formula  space group  method  formation energy from the elements [eV per atom]
Na2NpN3  C2/m  r2SCAN meta-GGA  -0.8
SmLiFr2I6  #225  r²SCAN+rVV10  -1.7
AuAg5Se3  #2  r2SCAN meta-GGA  0.0
InAg3Ba2Ge4  #115  r2SCAN meta-GGA  -0.3
Sc2Rh4Ir2C  I4/mmm  r2SCAN meta-GGA  -0.7
Ba3MgIn2  P4/mmm  r2SCAN meta-GGA  -0.4
C13H7ClN2O2  #2  r²SCAN+rVV10  -0.1
Ru3Nb  #139  r2SCAN meta-GGA  -0.1
Mg4Pd15Bi  P4/mmm  r2SCAN meta-GGA  -0.4
Co7P4  #187  r2SCAN meta-GGA  -0.4
Pt2MoGe2Si  #26  r2SCAN meta-GGA  -0.5
C12H14I2N2  #14  r²SCAN+rVV10  -0.1
Rh3NaCs2F12  #166  r2SCAN meta-GGA  -2.3
VC10O6N3H8  #5  r²SCAN+rVV10  -0.6
SrLaSe2  R-3m  r²SCAN+rVV10  -2.3
MnSb4Se7  Cm  r²SCAN+rVV10  -0.4
NpCoCd2O6  #14  r²SCAN+U  -2.0
Cs2Zn(N3)4  Pca21  r2SCAN meta-GGA  0.1
SrLaB2O6  #15  r2SCAN meta-GGA  -2.9
RuMnTi2  #123  r2SCAN meta-GGA  -0.5
CuK4Si2O7  #2  r²SCAN+U  -2.3
PdCs4P2S8  #2  r²SCAN+rVV10  -1.0
InLa2NaSe4  #10  r²SCAN+rVV10  -1.8
Au4YCa3  #229  r2SCAN meta-GGA  -0.8
Al4Ag2Y3  #12  r2SCAN meta-GGA  -0.5
Cr5Fe3  Cmmm  r2SCAN meta-GGA  0.2
C15H9NO6  #2  r²SCAN+rVV10  -0.2
Ba5SiBi2  Pnma  r²SCAN+rVV10  -1.0
IrCoY6  #26  r2SCAN meta-GGA  -0.3
PuLi2Rb2O4  #12  r²SCAN+U  -2.4
ordered TaSe0.5S1.5  #187  r²SCAN+rVV10  -1.1
InCa2NaCl8  #10  r²SCAN+rVV10  -2.2